Computed values

Crystal, Case, Method, Remark, Quadrupole coupling C_Q of ¹¹⁵In [MHz], Field-gradient asymmetry η
amorphous InGaZnO4, "In atom (bonded to 5 O; to 4 O without the defect; 2.63 Å from the defect) at interstitial H (charge -1; as H on metal; nearest metals Zn at 1.8 Å, In at 1.8 Å, In at 2.6 Å, In at 3.2 Å and Ga at 3.3 Å)", r²SCAN, "such values missed their lab check, which had only other elements; a learned potential made the glass; usually not the lowest form at this charge; includes a lasting rearrangement of the glass", -260, 0.47